DFT results

DFT (PBEsol) run on ZnAu₂Pd in P4mm, no. 99 finished: bulk modulus = 168 GPa